Pb$_2$HfZrS$_6$ (Pmm2, no. 25) | PET-OMat-S (machine-learned potential) | min. optical phonon freq. at Γ (imag. as negative) -32.93 cm-1
ordered Zr$_{0.25}$Ti$_{0.75}$N (R$\bar{3}$m, no. 166), biaxial ε$_∥$ = +3%, (0001) plane | DFT-PBE | unit-cell parameter a 3.161 angstrom | lattice constant c 29.42 angstrom | D$_{calc}$ 5.692 g/cm³ | average nearest-neighbor distance ⟨d$_{NN}$⟩ 2.187 angstrom | shortest Ti–X distance (X in the first shell) 2.173 angstrom | longest Ti–X distance (X = first-shell neighbor) 2.181 angstrom